First-principles data

CoWTe4 (P63/mmc) / r²SCAN+rVV10 / modulus of rigidity 27 GPa / Young's modulus of elasticity 67 GPa
Se2S (P21/c, No. 14) / HSE06 / computed band gap 2.63 eV
Sc2WO6 (P42/mnm, No. 136) / r2SCAN / B_0 201 GPa
Li2Lu2Y4N7 (R-3m, No. 166) / r2SCAN / modulus of rigidity 107 GPa / Young's modulus of elasticity 259 GPa
CsRb4Li4Mg6H7F14 (Cmmm, No. 65) / r²SCAN+rVV10 / theoretical density 3.50 g/cm3 / decomposition energy ΔE_d (compound minus competing phases) 44 meV atom⁻¹ / atomisation energy per atom 3.83 eV/atom
CaCoN (P42/mmc, No. 131) / r2SCAN / magnetic moment 0.00 μ_B/atom
Re8BC (P-6m2, No. 187) / r2SCAN / E_form -0.08 eV/atom
Rb20Ge5O4 (I222, No. 23), wavelength: 633, thickness: 10 / PBEsol, for the best-conducting or the mean polarisation / lowest plasmon excitation energy (polarization-averaged or polarized along the best-conducting direction) 1.70 eV